DFT results

| Formula | Space group | System | Theory | Density of states within about 0.4 eV of the Fermi level [states/eV per atom] |
|---|---|---|---|---|
| ordered LaRuGe0.5Si0.5 | P4mm | Pb_Si, site fraction 1/4 | DFT (r2SCAN) | 0.668 |